Simulation summary

Ca2SnSe4 in Cmmm by r²SCAN+rVV10 => energy above hull 51 meV/atom, cohesive energy 4.15 eV/atom, density 4.33 g/cm³, formation energy with spin-orbit coupling -1.472 eV/atom